Simulation summary

With SG4, we obtain for Br_Te (5-fold site) in Sc3Te4 (space group Cmmm) (substitution level 1/16) a mean density of states in a window of roughly ±0.4 eV centred on EF of 0.452 states/eV per atom.

With rev-vdW-DF2, we obtain for CdZn4SeTe4(100) surface (space group Imm2) (6.4 Å thin film) a valence band maximum below the vacuum level of 5.4 eV.

Calculations on MgScGa(110) surface (space group F-43m) (6.8 Å thin film) with LDA yield a work function φ of 4.0 eV.

With r2SCAN+D3(BJ), we obtain for BiSb3S2Se4 (space group Pm) a mass density of 5.879 g/cc, a mean nearest-neighbour distance of 2.703 Å, a unit cell dimension a of 7.052 Å, a b lattice parameter of 3.999 Å, a c lattice constant of 9.841 Å and a lattice parameter β (conventional cell) of 103.8 deg.